{"compound": "Mo(NH₃)P(PF₃)(ads) on β-Mo₂N(001) (Mo/N-term.)", "method": "rev-vdW-DF2", "remark": "some starts fell apart, so it may be short-lived", "adsorbate Mo–N bond length [Å]": 2.29}